{"formula": "two-atom system of uncharged Si and Mo in free space", "case": "lowest electronic state found, relative to the separate atoms", "xc": "scalar-relativistic CCSD(T)", "remark": "not checked against measurements", "interaction energy at a separation of 0.6 Å [eV]": 637.8, "interaction energy at a separation of 0.7 Å [eV]": 391.8, "interaction energy at a separation of 0.8 Å [eV]": 252.0, "interaction energy at a separation of 0.9 Å [eV]": 163.4, "interaction energy at a separation of 1 Å [eV]": 104.8, "interaction energy at a separation of 1.1 Å [eV]": 66.99}
{"formula": "polar dissociation of an isolated C6F12O molecule to CF3CFC(O)CF2CF3⁻ and CF3⁺ by electron impact", "case": "parent molecule: perfluoro(2-methyl-3-pentanone)", "xc": "PBE0-D3(BJ)//ωB97X-D3(BJ)", "remark": "not checked against measurements", "thermodynamic energy threshold E_thr at 0 K [eV]": 8.93}
{"formula": "bare, unpassivated (0001) surface of the α polymorph of Al2O3", "case": "surface Al atom (bonded to 3 O, and to N of the adsorbate; 0.4 Å above the adsorbate-free surface's top heavy atom) beside intact adsorbed SiH3(NiPr2), coverage 0.73 per nm²", "xc": "PBEsol ΔSCF on r2SCAN+rVV10 geometries", "remark": "its lab check passed, but had no case like this; its calibration, in a metal, may not carry over; at best metastable, as a reacted form is lower", "Al 2p3/2 binding energy (referenced to the vacuum level of the adsorbate-free surface, calibrated to one measured line) [eV]": 78.14}
{"formula": "amorphous InGaZnO4 of low density (5.24 g/cm³)", "case": "O atom (bonded to 2 Ga and 1 Zn; 3.91 Å from the defect) at interstitial H (charge +1; as a hydroxyl; nearest metals Zn at 2.5 Å, In at 2.7 Å, Ga at 3.2 Å, Ga at 3.4 Å and Zn at 3.5 Å)", "xc": "LAK on r2SCAN geometries", "remark": "such values missed their lab check; a learned potential made the glass", "C_Q (e²qQ/h) of ¹⁷O [MHz]": 5.57}
{"formula": "H2O(ads) → OH(ads) + H(ads) on Rh(111) at a CO precoverage of 9.9 nm⁻²", "case": "1.01 nm² cell", "xc": "harmonic transition-state theory on r2SCAN+rVV10//rev-vdW-DF2", "remark": "the same calculation in rev-vdW-DF2 missed its lab check on clean surfaces' barriers; the slab's lower magnetic state isn't used", "log₁₀ of the forward rate constant kf (s⁻¹) at 200 °C": -1.7, "log₁₀ of the forward rate constant kf (s⁻¹) at 300 °C": 0.9, "log₁₀ of the forward rate constant kf (s⁻¹) at 400 °C": 2.7, "log10 of the backward rate constant in site⁻¹ s⁻¹ at 300 °C and unit coverages": 5.3, "log₁₀ of the reaction probability per gas-surface collision at 300 °C, without blocking by the layer": -6.9}
{"formula": "product complex of the gas-phase reaction Hf(CH3O)(MeCp)2(CH3) + HOSiH2OSiH2OH → Hf(OSiH2OSiH2OH)(CH3O)(MeCp)(CH3) + MeCpH", "case": "singlet; second reactant: a molecular model of a pair of neighbouring silanols; surface modeled: silica; MeCpH: 1-methylcyclopentadiene", "xc": "ωB97M-V//ωB97X-D3(BJ)", "remark": "not checked against measurements", "enthalpy change from the free reactants at 298 K [kJ/mol]": -79.0}
{"formula": "(30-31)[1-210] symmetrical tilt boundary in hexagonal close-packed ruthenium", "xc": "r²SCAN", "remark": "this method missed its lab check; a lower structure may exist", "grain boundary energy [J/m^2]": 1.729, "interface excess volume per area [Å]": 0.17}
{"formula": "α-PbO2-type polymorph of TiO2 with 4 substitutional Te (Ti site) per 8 TiO2 units", "case": "one quasi-random cell, stress-free", "xc": "HSE06 on r2SCAN+rVV10 geometries", "remark": "the same calculation in r2SCAN+rVV10 missed its lab check; functionals give different forms of the rutile cell; functionals give different forms of the α-PbO2-type cell; these methods wrongly put other TiO2 phases below rutile; the α-PbO2-type cell's phonons weren't tested", "energy with the rutile phase taken as zero [meV per formula unit]": -128.4}
{"formula": "OSG (SiCOH) with one methyl group per three Si atoms (modeled as Si30C10O55H30)", "case": "one NH3 molecule, at one cell's bottleneck, centred 1.25 Å from the nearest atom of the undisturbed glass, closest contact H to O 2.10 Å, at the transition state", "xc": "r2SCAN+rVV10", "remark": "the glass is a bond-switching model; a lower path may be missing", "guest harm. vib. freq. (7th highest, glass fixed) [cm^-1]": 480, "guest harm. vib. freq. (8th highest, glass fixed) [cm^-1]": 330, "guest harm. vib. freq. (9th highest, glass fixed) [cm^-1]": 240, "guest harm. vib. freq. (10th highest, glass fixed) [cm^-1]": 190, "guest harm. vib. freq. (11th highest, glass fixed) [cm^-1]": 130}
{"formula": "the gas-phase dissociation GeCl3(NEt2) → GeCl3 + NEt2", "xc": "ωB97M-V//ωB97X-D3(BJ)", "remark": "not checked against measurements", "0 K bond dissociation energy [eV]": 3.02}
{"formula": "CH3CH2I adsorbed on the Ni(111) surface", "xc": "RPBE//rev-vdW-DF2", "remark": "the same calculation in rev-vdW-DF2 missed its lab check", "surface binding energy of the adsorbate, Eb (negative if bound) [eV]": -0.15, "ΔEf (vs. CH4(g), HI(g), H2(g)) [eV]": 1.31}
{"formula": "Ni2ScAl intermetallic", "sg": "#225", "xc": "r²SCAN", "remark": "not checked against measurements", "electron-phonon coupling constant λ": 0.310, "electron–phonon transport coupling parameter": 0.367, "logarithmically averaged phonon energy ħω_log [meV]": 15.2}
{"formula": "clean RuAl(110)", "case": "C atom (bonded to H and 2 C, and to Ru of the surface) of intact adsorbed hexafluoroacetylacetone (enol), coverage 1.00 per nm²", "xc": "r2SCAN+rVV10", "C–H bond length [Å]": 1.09, "minimum bond distance r_min(C–C) [Å]": 1.44, "maximum C–C bond length [Å]": 1.47, "C–Ru(surf) bond length [Å]": 2.18, "vertical position with respect to the top non-H surface atom prior to adsorption [Å]": 2.1}
{"formula": "W(110) (clean surface)", "case": "reaction C4H11OSi* + H2O → SiMe3(OMe) + OH* at a full inhibitor layer of methoxytrimethylsilane (bound by SiMe3(OMe) → SiC4H11O* + ½ H2; 2.7 per nm²), 1.48 nm² cell, gas at 10 Pa", "xc": "transition-state theory on optB88-vdW//r2SCAN+rVV10", "remark": "r2SCAN+rVV10 missed its lab check on layers' densities and losses; some of the layer's molecules broke further as it was packed; the loss may only thin the layer", "log10 of net reaction events per site per second at 150 °C, disregarding competing reactions": -2.5, "log10 of net reaction events per site per second at 250 °C, disregarding competing reactions": -2.1, "log10 of net reaction events per site per second at 350 °C, disregarding competing reactions": -1.8, "log10 of net reaction events per site per second at 450 °C, disregarding competing reactions": -1.6}
{"formula": "reaction NbH(Cp)* → Nb(Cp)* + H* on Si-terminated NbSi2(10-12)", "xc": "r2SCAN+rVV10//rev-vdW-DF2", "remark": "this method puts whole depositions too far uphill", "ΔEr (each adsorbed species calculated separately) [eV]": -0.10}
{"formula": "rutile GeO2", "sg": "P42/mnm", "case": "F migration by the vacancy mechanism, path: the lowest for long-range travel along one line, on O's site, paired with a vacancy of O, charge +3", "xc": "GGA-PBEsol", "remark": "the pair may not be bound; a rival form or path lies close; not checked against measurements", "minimum eigenvalue of ΔPij = Pij(saddle) − ⟨Pij(ground state)⟩, averaged over orientations, P being the elastic dipole tensor (positive for expansion) [eV]": -9.0, "ΔP2 (ΔP1 ≤ ΔP2 ≤ ΔP3), principal values of the saddle-point elastic dipole minus the orientation-averaged ground-state dipole, positive = expansive [eV]": 7.0, "highest principal value of the activation elastic dipole tensor (saddle point minus orientation-averaged ground state, positive for expansion) [eV]": 13.5}